Calculations on a surface Al atom (bonded to 7 Al, and to Cl and Ta of the adsorbate; 0.3 Å above the adsorbate-free surface's top heavy atom) beside intact adsorbed TaCl5 on pristine Al(111) (coverage 0.91 per nm²) with r2SCAN ΔSCF on r2SCAN+rVV10 geometries (remark: its lab check passed, but had no case like this) yield an Al 2p3/2 BE (vs. EF, one-point calibration to experiment) of 73.14 eV, an Al 2p3/2 CLS relative to the substrate component of 0.49 eV, an initial-state contribution to the Al 2p3/2 core-level shift relative to the substrate peak of 0.46 eV and a final-state component of the Al 2p3/2 CLS (referenced to the substrate line) of 0.03 eV.

Calculations on the band of the bend of OH bonded to two Al (the highest in wavenumber of 3 such; 6 modes per cell) at the reacting site before the step O-H* + HfBr4 → O-HfBr3* + HBr on hydroxyl-terminated α-Al2O3(0001) (15.3 μ-OH/nm²) (1.4 nm² cell) with r2SCAN+rVV10 (remark: not checked against measurements) yield an IIR per cell (E ⊥ surface) of 59 km/mol.

With HSE06 on r2SCAN+rVV10 geometries, we obtain for rock salt Al0.75Sc0.25N with Mg on 8.33% of the cation sites and Ti on 8.33% of the cation sites (stress-free, one quasi-random Al28Sc12Ti4Mg4N48 cell) (remark: this method missed its lab check) a computed energy gap (counting any defect levels) of 1.88 eV.

Calculations on a Ga atom (bonded to 4 O at 1.77 to 1.94 Å; 2.7 Å from the defect's centre; 0.5 Å into the amorphous InGaZnO4 from the interface) at an O vacancy (charge +2; 0.2 Å into the amorphous InGaZnO4 from the interface) in a stack of amorphous Al2O3 on amorphous InGaZnO4 with PBEsol ΔSCF on HSE06 geometries (remark: atoms' shifts narrowly missed their lab check; one small model of the interface; includes a wider rearrangement of the stack; not converged with the cell's size) yield a ΔEB(Ga 2p) relative to the same atom in the defect-free system of 0.82 eV and an initial-state contribution to the Ga 2p core-level shift relative to the same atom without the defect of 0.81 eV.

Calculations on the reaction HCOOH* → CHOH* + O* on Ru(10-15) precovered with 1.8 acac per nm² (1.69 nm² cell, acac: acetylacetonate) with harmonic transition-state theory on RPBE//rev-vdW-DF2 (remark: the barrier may be far too high, as the path may not begin at the reactant's lowest pose; the barrier may be too low, as DFT didn't follow the whole path; any barrier to entering the layer is left out) yield a base-10 logarithm of the reaction probability per incident gas molecule at 300 °C, if not blocked by the layer of -10.8.

Calculations on a C atom (in CO; bonded to O, and to Pt of the surface) of the adsorbed product of the step Ru(dmbd)(CO)3 → Ru(dmbd)(CO)2* + CO* (dmbd = 2,3-dimethylbutadiene) on Pt(111), with a quarter layer of O in fcc hollows (2×2) (coverage 0.94 per nm²) with r2SCAN ΔSCF on r2SCAN+rVV10 geometries (remark: not checked against measurements; the program warned about the relaxation's electronic state; the product may have lower forms) yield a C 1s CLS with the bare-surface work function added, vs. gaseous Ru(dmbd)(CO)3 (C site bonded to O and Ru) of -0.46 eV, an initial-state part of the C 1s shift (relative to C bonded to O and Ru in gaseous Ru(dmbd)(CO)3, after adding the adsorbate-free surface's work function) of 2.05 eV and a final-state (screening) part of the C 1s shift (relative to C bonded to O and Ru in gaseous Ru(dmbd)(CO)3, after adding the adsorbate-free surface's work function) of -2.51 eV.

With r2SCAN ΔSCF, we obtain for B on Al's site next to Y on Al's site in wurtzite AlN (space group P63mc) (charge 0, atom: Y with 5 N at 2.15 to 2.68 Å, part of the defect) (remark: such values missed their lab check, which had only other elements) an Y 3d core-level binding energy shift relative to substitutional Y on the Al site in charge state 0 of 0.23 eV, an initial-state contribution to the Y 3d core-level shift relative to substitutional Y on the Al site in charge state 0 of 0.24 eV and a core-hole screening contribution to the Y 3d binding-energy shift with respect to substitutional Y_Al with charge 0 of -0.01 eV.

With rev-vdW-DF2, we obtain for the IrO(hfac) species adsorbed on a (100)-oriented iridium surface (hfac: hexafluoroacetylacetonate) a net QTAIM charge on the adsorbate of -1.29 e, an adsorption-induced work function change at a coverage of one adsorbate per 1.86 nm² of 0.08 eV and a largest harmonic frequency of the adsorbed species of 3082 cm⁻¹.

With r2SCAN+rVV10, we obtain for the band of the rock of CH3 bonded to N (the lower in wavenumber of 2 such; 3 modes per cell) at the reacting site after the step SiMe3(NMe2) → SiMe3* + NMe2* on bare InP(110) surface (1.5 nm² cell) (remark: not checked against measurements; the product may have lower forms) an IIR per cell (E ⊥ surface) of 0.4 km/mol.

With HSE06 ΔSCF on r2SCAN geometries, we obtain for a Ga atom (with a share of the trapped electrons; neighbours O at 1.88, 1.93 and 1.95 Å; nearest metal Zn at 2.42 Å; 2.78 Å from the defect) at interstitial H (charge -1; as a hydroxyl; nearest metals Ga at 2.4 Å, Ga at 2.6 Å, Ga at 2.8 Å, Ga at 2.9 Å and Ga at 3.1 Å) in amorphous GaZnO_x (Ga/Zn = 2/1) (remark: not checked against measurements; a learned potential made the glass; metals trap two of the electrons; without the cell's charged background, about 0.2 eV higher per unit of positive charge) a ΔEB(Ga 2p) with respect to the pristine-film Ga average of -1.13 eV.

With HSE06 ΔSCF, we obtain for a Si atom (bonded to 1 H at 1.46 Å and 3 O at 1.60 to 1.62 Å; bonded to the added H; 2.7 Å into the amorphous SiO2 from the interface) at interstitial H (charge -1; 4.1 Å into the amorphous SiO2 from the interface) in a stack of monoclinic HfO2(001) on amorphous SiO2 (remark: atoms' shifts narrowly missed their lab check; one small model of the interface; the frozen core made Si's shifts 12% too large in test molecules) a ΔEB(Si 2p) relative to the same atom in the defect-free system of -0.75 eV.

Calculations on an adsorbed molybdenum cluster of 3 atoms on clean monoclinic WO3(001) (lowest form found, unreacted with the surface) with r2SCAN+rVV10 (remark: this method missed its lab check; an atom lies within the surface; may include a change of the surface itself; rests on an intact structure that is metastable against reacting with the surface) yield an Eb/n relative to isolated adatoms (positive = attractive) of -0.33 eV.

Calculations on a Zn-for-B substitution in boron nitride (BN) (space group F-43m) (charge 0, spin 1/2, about C3v symmetry, nucleus: B with 4 N at 1.56 to 1.57 Å, 2.78 Å from the atom with the most spin, mean of 3 alike) with HSE06 hybrid DFT (remark: in a test radical the isotropic part was over 25% off the all-electron value) yield an a_iso(¹¹B) of -3.53 MHz and a ¹¹B anisotropic hyperfine constant b (A∥ = a + 2b) of 0.54 MHz.

With r2SCAN molecular dynamics, we obtain for the recoil ejection of F from the surface of surface obtained by adding 4.7 F atoms per nm² to bare W(110) (kick along the outward normal to the F atom, which has 3 F-W bonds to the surface and lies 0.12 Å below the highest atom, 0.85 nm² cell at 0 K, one trajectory after a recoil of 5.452 eV) a kinetic energy of the fluorine atom's motion normal to the surface at 7.45 fs into the trajectory of 4.53 eV, a kinetic energy of the fluorine atom's motion normal to the surface at 16 fs into the trajectory of 3.16 eV, a kinetic energy of the fluorine atom's motion normal to the surface at 24.5 fs into the trajectory of 2.23 eV, a kinetic energy of the fluorine atom's motion normal to the surface at 36.88 fs into the trajectory of 1.47 eV, a kinetic energy of the fluorine atom's motion normal to the surface at 51.63 fs into the trajectory of 1.12 eV and a kinetic energy of the fluorine atom's motion normal to the surface at 64.92 fs into the trajectory of 1.06 eV.

With r2SCAN + harmonic transition-state theory, we obtain for missing O atom near the interface of amorphous Al2O3 with amorphous SiO2 (0.9 Å into the amorphous SiO2 from interface 1, total charge 0, reaction: Si-Si + H2O → Si-OH + H-Si) (remark: one path at one site in one model; an end point may not be fully relaxed; more than one step, with one saddle converged; only H's modes are counted; no tunnelling; not checked against measurements) a forward H/D kinetic isotope effect at 125 °C of 4.4 and a forward H/D kinetic isotope effect at 400 °C of 2.6.

With RPBE, we obtain for diffusion of the pair of substitutional Ti and a vacancy on Si sites along the (110) twin boundary in MnP-type NiSi (remark: not checked against measurements) a migration energy barrier in the [001] direction of 1.89 eV, a migration energy barrier in the [1-10] direction of 1.89 eV, a minimum migration barrier over directions, relative to the bulk value of 0.83 eV and a migration barrier in the easiest direction minus the bulk's, plus the segregation energy of -0.48 eV.

Calculations on a Si atom (in H3NSi3; bonded to H and N, and to 2 Ta of the surface) of reacted trisilylamine (split into H3NSi3 (on Ta) and 6 × H (on Ta)) on pristine Ta(110) (coverage 0.81 per nm²) with RPBE ΔSCF on r2SCAN+rVV10 geometries (remark: its lab check passed, but had no case like this; other products may be lower) yield a Si 2p3/2 BE (vs. EF, one-point calibration to experiment) of 99.50 eV.

With harmonic transition-state theory on r2SCAN+rVV10//rev-vdW-DF2, we obtain for Al(C2H5)3Br* + ZrBr3* → Al(C2H5)2Br* + Zr(C2H5)Br3* over Al-terminated ZrAl3(110) in the D0_23 structure (remark: the same calculation in rev-vdW-DF2 missed its lab check on barriers) a log10 of the forward rate constant in site⁻¹ s⁻¹ at 200 °C and unit coverages of 8.5, a log10 of the forward rate constant in site⁻¹ s⁻¹ at 300 °C and unit coverages of 9.1, a log10 of the forward rate constant in site⁻¹ s⁻¹ at 400 °C and unit coverages of 9.6 and a log₁₀(k_−1/s⁻¹), reverse step, per site with θ = 1 for each reacting adsorbate, T = 300 °C of -0.3.

Calculations on the second transition state in the aqueous cleavage of the Si-O bond of Si(OH)3-OSi(CH3)3 (a cluster model of a silylated oxide or low-k film) by water (helped by H3PO4) (3 further explicit waters, etchant at 1 mol/L, associative path; at this point: 2 H transfers) with ωB97M-V/SMD//B3LYP-D4 yield a Si-O Wiberg bond order (bond to the leaving group) of 0.47, a charge of the central Si in Knizia's intrinsic atomic orbital scheme of 1.88 e and an IAO atomic charge on the departing O atom of -0.90 e.

Calculations on the aqueous oxidation of the Si-Si bond of SiH(OSiH3)2-SiH3 (a cluster model of silicon's native oxide) by H2O2 with F⁻ (3 further explicit waters, etchant at 1 mol/L, its parts already together, multistep oxidation) with r2SCAN-D4/SMD//B3LYP-D4 (remark: this method missed its lab check; the change with temperature is unreliable) yield a log10(k_Eyring/s⁻¹) per bond at 80 °C with 1 mol/L pre-associated etchant of 5.3.

With B3LYP-D4/C-PCM, we obtain for the second intermediate in the aqueous cleavage of the Al-P bond of AlCl2(H2O)-PH2 (a cluster model of AlP) by HF (3 further explicit waters, etchant at 1 mol/L, a path on which the metal first binds the new group; at this point: with the bond whole and a new group other than water on the metal) an Al(central)–P(leaving) bond length of 2.594 Å, an Al–F bond distance (new bond) of 1.761 Å and an angle between the newly formed bond and the leaving-group bond of 177 °.

With r2SCAN meta-GGA, we obtain for an O atom (bonded to 3 In at 2.06 to 2.17 Å) in amorphous In-Zn oxide (In:Zn = 5:1) (defect-free, quenched sample 4) (remark: such values missed their lab check; a learned potential made the glass) an electric quadrupole coupling constant C_Q of the O-17 nucleus of 4.22 MHz and an electric-field-gradient (EFG) asymmetry η of 0.49.

Calculations on gaseous TiF4(OH2) (name: aquatetrafluorotitanium) with CCSD(T)//ωB97X-D3(BJ) (remark: not checked against measurements; DFT may falsely share the charge between the ion's pieces) yield an adiabatic IE to a weakly bound cationic complex of fragments of 11.90 eV.

Calculations on an O atom (bonded to 2 In and 2 Zn; 3.40 Å from the defect) at interstitial H (charge -1; as H on metal; nearest metals Zn at 1.7 Å, In at 1.9 Å, Zn at 2.6 Å, In at 3.2 Å and In at 3.3 Å) in a-InGaZnO (In:Ga:Zn = 5:1:3) with LAK on r2SCAN geometries (remark: such values missed their lab check; a learned potential made the glass; usually not the lowest form at this charge; includes a lasting rearrangement of the glass) yield an electric quadrupole coupling constant C_Q of the O-17 nucleus of -2.07 MHz.

With r2SCAN on HSE06 geometries, we obtain for a La vacancy neighboring a Hf-for-La substitution in hexagonal lanthanum sesquioxide (charge +1, spin 1/2, about C1 symmetry, nucleus: La with 7 O at 2.27 to 2.82 Å, 2.63 Å from the atom with the most spin) (remark: a lower, rearranged state exists; the isotropic part lacks core polarization) a ¹³⁹La isotropic hyperfine coupling constant of -11.9 MHz and an axial component T of the ¹³⁹La A-tensor (A∥ = a_iso + 2T) of 0.92 MHz.

With harmonic transition-state theory on rev-vdW-DF2, we obtain for the reaction Rh(acac)(cod)* → Rh(cyclo[CCH2CH2CHCHCH2CH2CH])(acac)* + H* on Rh(211) precovered with 7.3 CO per nm² (1.78 nm² cell, acac: acetylacetonate, cod: 1,5-cyclooctadiene) (remark: this method missed its lab check on clean surfaces' barriers; may be too fast, as any rise to the separated fragments isn't counted) a log10 of the rate constant of the forward reaction in s⁻¹ at 200 °C of 5.4, a log10 of the rate constant of the forward reaction in s⁻¹ at 300 °C of 6.6, a log10 of the rate constant of the forward reaction in s⁻¹ at 400 °C of 7.5 and a base-10 logarithm of the reaction probability per incident gas molecule at 300 °C, if not blocked by the layer of 0.0.

With harmonic transition-state theory on optB88-vdW//rev-vdW-DF2, we obtain for the bond-breaking step that turns adsorbed SiF3I into adsorbed SiF2I plus fluorine adatom on Co/Si-terminated CoSi2(110) (remark: the same calculation in rev-vdW-DF2 missed its lab check on barriers; the path may rise further; only an estimate, as no saddle converged) a log10 of the rate constant of the forward reaction in s⁻¹ at 200 °C of 8.7, a log10 of the rate constant of the forward reaction in s⁻¹ at 300 °C of 9.2, a log10 of the rate constant of the forward reaction in s⁻¹ at 400 °C of 9.7, a log₁₀(k_−1/s⁻¹), reverse step, per site with θ = 1 for each reacting adsorbate, T = 300 °C of 2.4 and a log10 of the reaction probability per gas-surface collision at 300 °C of -2.2.

With PBEsol on HSE06 geometries, we obtain for a Zr-for-Hf substitution neighboring a F-for-O substitution in hafnium(IV) oxide (HfO2) (space group Pca2_1) (charge 0, spin 1/2, on the O site with 3 Hf at a mean 2.10 Å, about C1 symmetry) (remark: the electron may be partly the host's own) a net spin magnetization summed over all F sites of 0.02 electrons, a net spin magnetization summed over all Hf sites of 0.28 electrons, a net spin magnetization summed over all O sites of 0.31 electrons and a net spin magnetization summed over all Zr sites of 0.39 electrons.

With HISS, we obtain for an F-decorated N dangling bond with two Si neighbours near the interface of Si3N4 on the polar surfaces of GaN (2.7 Å into the amorphous Si3N4 from interface 1, the Ga face, (0001), of GaN against Si3N4) (remark: one site in one model; shallow levels aren't counted; a lower structure may be missing; the passivant doesn't stay bonded at the defect; the defect moves or rebonds away from this site) an energetically favoured charge state with EF at the top of the GaN valence band of 0.00 e and a stable charge state at the CBM of GaN of -2 e.

Calculations on an F atom (bonded to Mg of the surface; one of 2 alike) of reacted NF3 (split into FN (on Mg and O) and 2 × F (on Mg)) on bare MgO(100) surface (coverage 0.71 per nm²) with HSE06 ΔSCF on r2SCAN+rVV10 geometries (remark: not checked against measurements; other products may be lower; less sure, as electrons probably drifted into a level that the hole pulls down) yield a F 1s BE shift (reference: F attached to N in NF3 vapor) of -8.11 eV.

Calculations on gaseous MgF (name: magnesium monofluoride) with binary-encounter-Bethe (BEB) theory on G0W0 levels//ωB97X-D3(BJ) (remark: not checked against measurements) yield a Maxwellian electron-impact ionization rate coefficient at Te = 2 eV of 4.2e-16 m³/s, a Maxwellian electron-impact ionization rate coefficient at Te = 3 eV of 2.2e-15 m³/s, a Maxwellian electron-impact ionization rate coefficient at Te = 5 eV of 1e-14 m³/s and a Maxwellian electron-impact ionization rate coefficient at Te = 10 eV of 3.9e-14 m³/s.

Calculations on Cr diffusion by exchange with a vacancy in niobium(III) nitride (NbN) (space group P-6m2) (on Nb's site, paired with a vacancy of Nb) with r2SCAN meta-GGA (remark: this method missed its lab check) yield an Ea for diffusion at constant cv of 2.21 eV.